At the r²SCAN+rVV10 level, FeN4 (space group P-1) shows a density of states within about 0.4 eV of the Fermi level of 0.233 states/eV per atom and a largest spin moment on one atom of 0.002 μB.
According to HISS, BiInNi2O6 (space group R3) (remark: doubtful: the cells may be in different spin or electronic states, so their differences needn't come from the stated change) has a density of states within about 0.4 eV of the Fermi level of 0.251 states/eV per atom.
At the HSE level, the neutral chromium vacancy (next to 4 C and 2 N) in CrTiCN (space group P-1) (calculated in a cell of 32 atoms) shows a density of states within about 0.4 eV of the Fermi level of 0.119 states/eV per atom, a spin polarisation near the Fermi level of -4.06 %, a net spin moment of the cell of 1.524 μB and a largest spin moment on one atom of 2.425 μB.
According to r²SCAN, the neutral nickel vacancy in Ni3CuAl4 (space group Im-3m) (calculated in a cell of 32 atoms) has a density of states within about 0.4 eV of the Fermi level of 0.340 states/eV per atom.